Simulation summary

Crystal; Case; Method; Remark; Result
otherwise hydrogen-terminated Si(110) surface; reaction SnH4(g) → SnH3* + H* (dissociative adsorption) at two bonded surface atoms (bare Si and bare Si), 1.25 nm² cell; HSE06-D3(BJ)//r2SCAN+rVV10 with a CCSD(T) cluster correction; not checked against measurements; "binding energy before reaction (negative if bound) -0.60 eV; energy change on going from the separated reactants to the product -2.77 eV"
α-cristobalite SiO2(101) with an F coverage of 4.9 nm⁻²; ligand transfer F* + AlCl(CH3)2 → CH3* + AlFCl(CH3), which hands CH3 to a top Si atom (originally bonded to 3 O and 1 F), 1.63 nm² cell; rev-vdW-DF2//r2SCAN+rVV10; not checked against measurements; "initial-state adsorption energy E_ads (negative values indicate binding) -0.45 eV; reaction energy from the separated reactants to the separated products -0.65 eV; reaction energy to the adsorbed products, referenced to the separated reactants, excluding desorption -1.15 eV; E_des(product) 0.50 eV"